Simulation summary

Q: What does rev-vdW-DF2//r²SCAN+rVV10 give for the reaction Ru(tmm)(CO)3 → Ru(tmm)(CO)2* + CO (Ru(tmm)(CO)3 = tricarbonyl(trimethylenemethane)ruthenium) at a full inhibitor layer of (dimethylamino)trimethylsilane (bound by SiMe3(NMe2) + H* → SiC3H9* + C2H7N; 3.4 per nm²), less one molecule per cell, on a-TiO2 (4.1 OH/nm²) (1.46 nm² of surface per supercell) (remark: not checked against measurements; one patch of a glass that a learned potential made)?
A: The apparent barrier (transition state vs. separated reactants) is 1.27 eV, the barrier height measured from the adsorbed state is 1.79 eV, the transition-state destabilization by the inhibitor (positive if raised), inhibited minus uninhibited surface at their respective best sites is 0.21 eV, the reaction energy before product desorption, relative to the separated reactants is 0.83 eV and the E(separated products) − E(separated reactants) is 0.98 eV.

Task: estimate the optB88-vdW//r²SCAN+rVV10 result for the reaction RuCp2 → C10H9Ru* + H* (by C-H scission; RuCp2 = bis(cyclopentadienyl)ruthenium) at a full inhibitor layer of acetylacetone (enol) (bound by Hacac → C5H7O2* + ½ H2; 2.7 per nm²), less one molecule per cell, on clean Cu(111) surface (1.48 nm² of surface per supercell) (remark: not checked against measurements; the inhibitors move aside, over an unknown barrier).
Answer: apparent barrier (transition state vs. separated reactants) 0.47 eV, barrier height measured from the adsorbed state 1.59 eV, transition-state destabilization by the inhibitor (positive if raised), inhibited minus uninhibited surface at their respective best sites 0.07 eV and reaction energy before product desorption, relative to the separated reactants -0.40 eV

Task: estimate the r²SCAN+rVV10 result for the reaction [CH3O3S]* + Hf(NMe2)4 → NMe2* + [CH3O3S]Hf(NMe2)3* (Hf(NMe2)4 = tetrakis(dimethylamido)hafnium) at a full inhibitor layer of methanesulfonic acid (bound by MeSO3H + OH* → CH3SO3* + H2O; 4.2 per nm²), less one molecule per cell, on a-HfO2 (6.7 OH/nm²) (1.19 nm² of surface per supercell) (remark: not checked against measurements; from a constrained structure, not a true saddle; one patch of a glass that a learned potential made; the reference layer relaxed to a lower form).
Answer: apparent barrier (transition state vs. separated reactants) -0.25 eV and barrier height measured from the adsorbed state 0.65 eV

Task: estimate the rev-vdW-DF2 on r²SCAN+rVV10 geometries result for the reaction Si-O + H2 → Si-H + H-O of one molecule with one Si-O bond in non-crystalline SiO2 with 1 mol of OH per 6 mol of Si (simulation cell Si36O75H6) (a single typical 1.61 Å bond between the attacked Si (bound to 4 O) and the leaving O (bound to 2 Si, bond angle 157°)) (remark: barely checked against measurements; the glass is a bond-switching model; probably about 0.2 eV too low, to judge by coupled cluster on molecules).
Answer: reaction barrier measured from the free molecule and the empty glass 2.43 eV and ETS − E(lowest state of the molecule beside the bond) 2.06 eV

Q: What does optB88-vdW//r²SCAN+rVV10 give for the reaction [C2H3O2]* + HfCp(OMe)3 → OMe* + [C2H3O2]Hf(C5H5)(OMe)2 (HfCp(OMe)3 = (cyclopentadienyl)trimethoxohafnium) at a full inhibitor layer of acetic acid (bound by AcOH + OH* → C2H3O2* + H2O; 3.4 per nm²), less one molecule per cell, on a-SiO2 (4.1 OH/nm²) (1.45 nm² of surface per supercell) (remark: not checked against measurements; one patch of a glass that a learned potential made; the slab has a lower form)?
A: The apparent barrier (transition state vs. separated reactants) is -0.20 eV, the barrier height measured from the adsorbed state is 1.07 eV, the reaction energy before product desorption, relative to the separated reactants is -1.07 eV and the E(separated products) − E(separated reactants) is -0.33 eV.

Task: estimate the r²SCAN+rVV10 result for the reaction [C5H7O2]* + WF6 → F* + [C5H7O2]WF5* at a full inhibitor layer of acetylacetone (enol) (bound by Hacac → C5H7O2* + ½ H2; 3.4 per nm²), less one molecule per cell, on TiN(100) (clean surface) (1.78 nm² of surface per supercell) (remark: not checked against measurements; from a constrained structure, not a true saddle).
Answer: apparent barrier (transition state vs. separated reactants) -0.83 eV

Task: estimate the HSE06-D3(BJ)//r²SCAN+rVV10 result for the reaction SiH2Cl2(g) → SiH2Cl* + Cl* (dissociative adsorption; the two halves go to facing atoms of two dimer rows) at whichever two nearby dimer atoms give the lowest path (bare Si and bare Si) on bare Si(001)-(2×1) surface, biaxial strain +3.0% (slab model with a 2.51 nm² lateral cell) (remark: r2SCAN+rVV10 missed its lab check on barriers; a bare dimer is flat rather than buckled in some state; a barrierless path may exist; its electronic state is in doubt; on this stretched face a flat dimer may be lower).
Answer: apparent activation energy (TS relative to the separated reactants) -0.56 eV and ΔE‡_rev (referenced to an intermediate) 1.79 eV

Q: What does HSE06-D3(BJ)//r²SCAN+rVV10 give for the reaction N-H* + HfCl4 → N-HfCl3* + HCl at a full inhibitor layer of acetic acid (bound by AcOH + NH2* → C2H3O2* + NH3; 4.3 per nm²), less one molecule per cell, on NH2/NH-terminated amorphous Si3N4 (4.3 NH2/nm², 4.3 NH/nm²) (1.16 nm² of surface per supercell) (remark: not checked against measurements; its edge-sharing tetrahedra may be unusually reactive; one patch of a glass that a learned potential made; the slab has a lower form)?
A: The apparent barrier (transition state vs. separated reactants) is -0.63 eV, the barrier height measured from the adsorbed state is 1.59 eV, the transition-state destabilization by the inhibitor (positive if raised), inhibited minus uninhibited surface at their respective best sites is 0.87 eV, the reaction energy before product desorption, relative to the separated reactants is -0.82 eV and the E(separated products) − E(separated reactants) is -0.74 eV.

Q: What does optB88-vdW//r²SCAN+rVV10 give for the reaction Hf(NMe2)4 → Hf(NMe2)3* + NMe2* (Hf(NMe2)4 = tetrakis(dimethylamido)hafnium) at a full inhibitor layer of methanesulfonic acid (bound by MeSO3H → CH3SO3* + ½ H2; 6.1 per nm²) on clean W(110) surface (1.48 nm² of surface per supercell) (remark: not checked against measurements; an inhibitor lifts off the surface, over an unknown barrier; from a constrained structure, not a true saddle; includes a rearrangement of the surface; the inhibitors move aside, over an unknown barrier)?
A: The apparent barrier (transition state vs. separated reactants) is 3.04 eV, the barrier height measured from the adsorbed state is 4.00 eV and the transition-state destabilization by the inhibitor (positive if raised), inhibited minus uninhibited surface at their respective best sites is 6.01 eV.

Q: What does rev-vdW-DF2//r²SCAN+rVV10 give for the reaction Mo(CO)6 → Mo(CO)5* + CO at a full inhibitor layer of pivalic acid (bound by tBuCOOH + OH* → C5H9O2* + H2O; 3.6 per nm²), less one molecule per cell, on a-Al2O3 (7.2 OH/nm²) (1.11 nm² of surface per supercell) (remark: not checked against measurements; one patch of a glass that a learned potential made; the slab has a lower form)?
A: The apparent barrier (transition state vs. separated reactants) is 1.67 eV, the barrier height measured from the adsorbed state is 2.12 eV, the reaction energy before product desorption, relative to the separated reactants is 1.61 eV and the E(separated products) − E(separated reactants) is 1.39 eV.

Q: What does PBE0-D3(BJ) on r²SCAN+rVV10 geometries give for the reaction Si-O + NH3 → Si-NH2 + H-O of one molecule with one Si-O bond in Si30C10O55H30 model of organosilicate glass (SiCOH) with a methyl-to-silicon ratio of 1:3 (single site chosen for low product energy, bond length: 1.63 Å, attacked Si coordination: 3 O + 1 C, leaving O coordination: 2 Si, bond angle at that O: 151°) (remark: barely checked against measurements; the glass is a bond-switching model; probably about 0.2 eV too low, to judge by coupled cluster on molecules)?
A: The reaction barrier measured from the free molecule and the empty glass is 1.15 eV and the ETS − E(lowest state of the molecule beside the bond) is 1.35 eV.

Q: What does optB88-vdW//r²SCAN+rVV10 give for the reaction O-H* + MoO2Cl2 → O-MoO2Cl* + HCl at a full inhibitor layer of acetylacetone (enol) (bound by Hacac + OH* → C5H7O2* + H2O; 3.0 per nm²), less one molecule per cell, on hydroxylated m-ZrO2(-111) with 4.5 × 10¹⁴ bridging OH/cm² (1.33 nm² of surface per supercell) (remark: not checked against measurements; from a constrained structure, not a true saddle; the reference layer relaxed to a lower form)?
A: The apparent barrier (transition state vs. separated reactants) is -1.64 eV and the transition-state destabilization by the inhibitor (positive if raised), inhibited minus uninhibited surface at their respective best sites is 0.23 eV.

Q: What does r²SCAN+rVV10 give for the reaction CoCp2 → Co(C5H5)* + C5H5* (CoCp2 = bis(cyclopentadienyl)cobalt) at a full inhibitor layer of aniline (bound by aniline → C6H6N* + ½ H2; 2.0 per nm²), less one molecule per cell, on clean Co(0001) surface (1.47 nm² of surface per supercell) (remark: not checked against measurements; from a constrained structure, not a true saddle)?
A: The apparent barrier (transition state vs. separated reactants) is -0.73 eV, the barrier height measured from the adsorbed state is 0.29 eV and the transition-state destabilization by the inhibitor (positive if raised), inhibited minus uninhibited surface at their respective best sites is 0.45 eV.

Q: What does r²SCAN+rVV10 give for the reaction Ru(EtCp)2 → C14H17Ru* + H* (by C-H scission; Ru(EtCp)2 = bis(ethylcyclopentadienyl)ruthenium) at a full inhibitor layer of methanethiol (bound by MeSH → CH3S* + ½ H2; 6.3 per nm²), less one molecule per cell, on clean Ru(0001) surface (1.57 nm² of surface per supercell) (remark: not checked against measurements)?
A: The apparent barrier (transition state vs. separated reactants) is 0.59 eV, the barrier height measured from the adsorbed state is 1.42 eV, the transition-state destabilization by the inhibitor (positive if raised), inhibited minus uninhibited surface at their respective best sites is 2.88 eV and the reaction energy before product desorption, relative to the separated reactants is -0.03 eV.

Task: estimate the RPBE//r²SCAN+rVV10 result for the reaction Ru(chd)(CO)3 → C9H7O3Ru* + H* (by C-H scission; Ru(chd)(CO)3 = tricarbonyl(1,3-cyclohexadiene)ruthenium) on clean Pt(111) surface (1.07 nm² of surface per supercell) (remark: r2SCAN+rVV10 missed its lab check on barriers; its electronic state is in doubt).
Answer: apparent barrier (transition state vs. separated reactants) 0.56 eV

Task: estimate the r²SCAN+rVV10 result for the reaction Si-CH3 + H2O → Si-OH + CH4 of one molecule with one Si-CH3 bond in amorphous SiC:H with a hydrogen content of 42 at.% (simulation cell Si40C44H60) (at one 1.88 Å bond picked for a low transition state, with the attacked Si bonded to 2 C and 2 Si, and the leaving C to 3 H and 1 Si at angles of 108°, 109° and 114° to the bond) (remark: barely checked against measurements; the glass is a bond-switching model; probably about 0.2 eV too low, to judge by coupled cluster on molecules).
Answer: reaction barrier measured from the free molecule and the empty glass 1.56 eV and ETS − E(lowest state of the molecule beside the bond) 1.75 eV

Q: What does optB88-vdW//r²SCAN+rVV10 give for the reaction Mo(NMe2)4 → C8H23MoN4* + H* (by C-H scission; Mo(NMe2)4 = tetrakis(dimethylamido)molybdenum) at a full inhibitor layer of bis(dimethylamino)dimethylsilane (bound by SiMe2(NMe2)2 → SiC6H17N2* + ½ H2; 2.0 per nm²) on clean Mo(110) surface (1.54 nm² of surface per supercell) (remark: not checked against measurements; the inhibitors move aside, over an unknown barrier)?
A: The apparent barrier (transition state vs. separated reactants) is 0.89 eV and the transition-state destabilization by the inhibitor (positive if raised), inhibited minus uninhibited surface at their respective best sites is 4.31 eV.

Task: estimate the r²SCAN+rVV10 result for the reaction Si-O + HBr → Si-Br + H-O of one molecule with one Si-O bond in CH2-bridged OSG (SiCOH) with CH2 at 25% of the bridging sites (modeled as Si32C16O48H32) (one site picked for a low-lying TS, d(Si–O) = 1.64 Å, ∠Si–O–Si = 135°, attacked Si bound to 3 O + 1 C, leaving O to 2 Si) (remark: barely checked against measurements; the glass is a bond-switching model; probably about 0.2 eV too low, to judge by coupled cluster on molecules).
Answer: reaction barrier measured from the free molecule and the empty glass 0.95 eV and ETS − E(lowest state of the molecule beside the bond) 1.07 eV